RuCoIr2Si8 in P2/m, -1.5% uniaxial strain along [010] | GGA-PBE | longest Ru–X distance (X = first-shell neighbor): 2.509 Å | strain averaged over the two transverse directions: 0.635 %